crystal & system & theory & newly formed Cl–H bond distance in product 2 [Å] & Mayer bond order of the second product's new chlorine–hydrogen bond & q$_{Hirshfeld}$(Cl) in product 2 [e] \\
\hline
the gas-phase abstraction Co(tmeda)Cl2 + Cl → Co(CH3N(CH3)CH2CHN(CH3)CH3)Cl2 + HCl & tmeda: tetramethylethylenediamine & ωB97X-D3(BJ) & 1.28 & 0.99 & -0.13 \\